r2SCAN (Freysoldt) predicts that threefold vacancy beside Al in polar HfO2 at Δμ(O) = −2 eV (remark: Fermi level 2 eV below the conduction edge) has an energy of formation of 3.78 eV.